CuPt-ordered AlGaAs2, Si_{Al}
functional: DFT-HSE06
E(+/0) - E_VBM: 1.70 eV
E_CBM - E(+/0): 0.01 eV

AlAgTeSe (space group I2_12_12_1, #24), V_{Ag}, at the allowed chemical potentials that minimize its formation energy
functional: r2SCAN+rVV10 with HSE06 band edges
defect formation energy ΔH_D,q (q = 0, E_F = E_V): 1.02 eV
defect formation energy ΔH_D,q (q = -1, E_F = E_V): 1.12 eV